Calculated properties

We ran HSE06 with spin–orbit coupling on CuBaSi2P3 (P21/m) and found that its intrinsic thermopower at 600 K with a scattering rate proportional to the density of states is -521 μV K⁻¹ and its intrinsic thermopower at 900 K with a scattering rate proportional to the density of states is -405 μV K⁻¹.
We ran r²SCAN+rVV10 on Al2Mg2S5 (P-3m1) (calculated at 600 K) and found that its median free path ℓ of the phonons that carry heat is 13 nm, its median velocity of the phonons responsible for heat conduction is 3.3 km/s and its median τ_ph (heat carriers) is 3.8 ps.
When ZnTiB2O6 (P21/c) is calculated with r²SCAN, the Zn rms displacement from equilibrium along a, ⟨u_a²⟩^(1/2), at 298 K is 0.088 angstrom, the rms vibrational amplitude of Zn in the b direction at 298 K is 0.080 angstrom, the u_rms,∥c(Zn, 298 K) is 0.081 angstrom, the Ti rms displacement from equilibrium along a, ⟨u_a²⟩^(1/2), at 298 K is 0.066 angstrom, the rms vibrational amplitude of Ti in the b direction at 298 K is 0.065 angstrom and the u_rms,∥c(Ti, 298 K) is 0.066 angstrom.
We ran r²SCAN on K3NpO6 (P21/c) (calculated at 300 K) and found that its median free path ℓ of the phonons that carry heat is 7.1 nm, its median velocity of the phonons responsible for heat conduction is 2.1 km/s and its median τ_ph (heat carriers) is 3.7 ps.
When BaLiB9O15 (R3c) is calculated with r²SCAN, the high-frequency relative permittivity is 2.40, the n is 1.55, the birefringence magnitude is 0.015, the sub-bandgap reflectance is 0.046, the clamped-ion polarisability is 22.7 Å³ per formula unit and the wavenumber of the highest-lying longitudinal polar phonon is 1519 cm^-1.
We ran r²SCAN on the Nb 3d core level of 3R-NbS2 (R3m) (reference: niobium, in space group 229) and found that its VBM-referenced binding energy (BE) is 203.60 eV, its core-level binding energy shift is 1.30 eV, its initial-state BE shift is 1.11 eV and its screening contribution to ΔE_B is 0.19 eV.
When PdO2 (P63mc) (calculated at 300 K) is calculated with r²SCAN+rVV10, the a-axis κ_ph within one 100 nm crystallite is 100 W m-1 K-1, the κ_L along b in a single 100 nm grain is 100 W m-1 K-1 and the κ_L ∥ c (within one 100 nm grain) is 2.4 W m-1 K-1.
We ran HSE06 with spin–orbit coupling on hole transport in Bi2Pd4Zr3Sb2 (I-42m) and found that its Seebeck coefficient (1e+18 cm⁻³ doping, 300 K) is 553 μV K⁻¹, its Seebeck coefficient (1e+19 cm⁻³ doping, 300 K) is 357 μV K⁻¹, its Seebeck coefficient (1e+20 cm⁻³ doping, 300 K) is 179 μV K⁻¹ and its Seebeck coefficient (1e+21 cm⁻³ doping, 300 K) is 66 μV K⁻¹.